Calculated properties

ωB97M-V//ωB97X-D3(BJ) run on gas-phase reaction TaBr₅ + CH₃CH₂OH → Ta(CH₃CH₂O)Br₄ + HBr finished: Eckart transmission coefficient for the highest-energy transition state at 100 °C = 1, Eckart transmission coefficient for the highest-energy transition state at 200 °C = 1, Eckart transmission coefficient for the highest-energy transition state at 300 °C = 1, Eckart transmission coefficient for the highest-energy transition state at 400 °C = 1